DFT results

wurtzite CdS, uniaxial [0001] strain of +1.2% by PBE+D3 -> calculated smallest direct gap 1.147 eV; vs expt.: unstrained CdS (P63mc): band gap 2.4 eV (bulk)